First-principles data

[LAK on r2SCAN geometries] amorphous oxide of Ga and Zn in the atomic ratio 2:1, Zn atom (bonded to 4 O; 3.76 Å from the defect) at interstitial H (charge +1; as a hydroxyl; nearest metals Ga at 2.3 Å, Zn at 2.6 Å, Zn at 2.6 Å, Ga at 3.1 Å and Zn at 3.1 Å) (remark: such values missed their lab check; a learned potential made the glass): QCC C_Q for Zn-67 = 18.7 MHz
[rev-vdW-DF2] BNH3F3(cr), molecular crystal, space group 61 (Pbca), unit cell of 8 formula units: mean B-F bond length = 1.412 Å, mean B-N bond length = 1.576 Å, minimum intermolecular F–H distance = 1.93 Å, minimum intermolecular B–H distance = 2.86 Å, minimum intermolecular F–N distance = 2.88 Å
[r2SCAN+rVV10//rev-vdW-DF2] sublimation 1/3 Au3(C5HF6N2)3(s) → AuC5F6HN2(g) (C5HF6N2 has SMILES FC(F)(F)c1cc(C(F)(F)F)[n-]n1), 2 formula units per primitive cell of the P-1 molecular crystal (remark: the same calculation in rev-vdW-DF2 missed its lab check on differences between like compounds): vibrationless sublimation energy Δ_subE at 0 K = 343.9 kJ/mol, subl. enthalpy (298 K, ΔE_static − 2RT approximation) = 338.9 kJ/mol
[transition-state theory with Eckart tunneling on PW6B95-D3(BJ)//ωB97X-D3(BJ)] NbF5 + PH3 → Nb(PH2)F4 + HF (gas-phase protonolysis) (remark: the same calculation in ωB97M-V missed its lab check on rates): log10 of the high-pressure-limit rate constant (cm³ molecule⁻¹ s⁻¹) at 100 °C = -30.2, log10 of the high-pressure-limit rate constant (cm³ molecule⁻¹ s⁻¹) at 200 °C = -26.6, log10 of the high-pressure-limit rate constant (cm³ molecule⁻¹ s⁻¹) at 300 °C = -24.2, log10 of the high-pressure-limit rate constant (cm³ molecule⁻¹ s⁻¹) at 400 °C = -22.5
[r2SCAN on HSE06 geometries] h-BN (P63/mmc), C on B's site next to C on N's site, at the measured lattice, charge -1, spin 1/2, about C2v symmetry, nucleus: C with 1 C at 1.40 Å and 2 N at 1.41 to 1.42 Å, part of the defect and with the most spin: atomic spin population (Voronoi partitioning) = 0.427 electrons
[LAK on r2SCAN geometries] a-InGaZnO (In:Ga:Zn = 1:3:6), Zn atom (bonded to 4 O; 2.21 Å from the defect) at an O vacancy (charge +2; the missing O was bonded to 1 In, 1 Ga and 2 Zn; nearest metals Ga at 2.2 Å, Zn at 2.2 Å, Zn at 2.3 Å, In at 2.5 Å and Zn at 2.9 Å) (remark: such values missed their lab check; a learned potential made the glass): QCC C_Q for Zn-67 = 23.9 MHz
[r2SCAN on HSE06 geometries] sinoite (disilicon dinitride oxide), nickel-on-silicon substitution, charge -1, spin 3/2, about C1 symmetry, nucleus: Ni with 1 O at 1.78 Å and 3 N at 1.87 to 1.88 Å, part of the defect and with the most spin: atomic spin population (Voronoi partitioning) = 1.948 electrons
[r2SCAN+rVV10 on r2SCAN geometries] additional titanium atom in the amorphous LaAlO3 matrix, charge state +2, E_F at midgap, averaged over the lowest-energy site of each cell (remark: not checked against measurements; a learned potential made the glass): solution energy with respect to elemental bulk Ti = -2.07 eV, solution energy relative to a free Ti atom = -6.94 eV
[r2SCAN] a-InGaZnO (In:Ga:Zn = 4:1:1), Zn atom (bonded to 4 O; 3.82 Å from the defect) at an O vacancy holding two H (charge +2; as one H on metal and a hydroxyl; the missing O was bonded to 3 In and 1 Zn; nearest metals In at 2.1 Å, In at 2.3 Å, Zn at 2.3 Å, In at 2.6 Å and Ga at 3.3 Å) (remark: not checked against measurements; a learned potential made the glass; without the cell's charged background, about 0.2 eV higher per unit of positive charge; with the core hole its sign may differ): initial-state Zn 1s core-level shift (CLS) from the mean Zn binding energy in the defect-free film = 0.47 eV, initial-state Zn 1s core-level binding energy shift relative to the same atom in the defect-free structure = 0.48 eV
[transition-state theory on rev-vdW-DF2//r2SCAN+rVV10] GaN(0001):OH/H2O (3:1 over the surface Ga atoms), reaction O-H* + WF6 → O-WF5* + HF (first ligand exchange), surface supercell of 1.05 nm² (remark: r2SCAN+rVV10 missed its lab check on barriers; a higher saddle may lie on the way; other bonds change too; the polar slab has an unscreened field): log₁₀ of the first-order rate constant for reaction from the adsorbed state, in s⁻¹, at 400 °C = 6.9
[transition-state theory on r2SCAN+rVV10] (101) face of α-cristobalite (SiO2) bearing 4.9 single silanols (≡Si–OH) per square nanometre, reaction O-GeH3* + H2O → O-GeH2(OH)* + H2 (co-reactant's ligand exchange; following O-H* + Ge2H6 → O-GeH3* + GeH4; the grafted Ge is bonded to one O of the surface; GeH3 = germyl), simulation cell of area 1.63 nm² (remark: this method missed its lab check on barriers): log10 of the first-order rate constant in s⁻¹ for barrier crossing from the adsorbed state at 300 °C = -3.6, log10 of the first-order rate constant in s⁻¹ for barrier crossing from the adsorbed state at 400 °C = -1.6
[r2SCAN molecular dynamics] substrate-free graphene, one impact of a neutral 15 eV Ar atom, incident along the normal, aimed at a point 0.1 Å from the highest C atom, on a line that passes 0.10 Å from C at the top and 1.36 Å from C at the top, slab at 0 K, depths below the host's highest atom, negative above it (remark: one trajectory, not a mean): rise in potential energy 140.4 fs into the simulation = 5.92 eV